formula; space group; functional; result
tetragonal CaPtGa₆; P4/mmm; DFT-r2SCAN; K_0 81 GPa
monoclinic NaPH₂Se₂; C2/m; r²SCAN+rVV10 shifted to the HSE06 gap; "threshold energy for direct absorption of 1 per micrometer 3.43 eV; computed absorption threshold measured from the band-gap energy 0.35 eV; threshold energy for direct absorption of 10 per micrometer 4.00 eV; absorption coefficient at 589 nm from direct transitions 0.00 per μm; ideal solar cell efficiency for a 0.5 μm thick absorber with direct absorption only 1.9 %"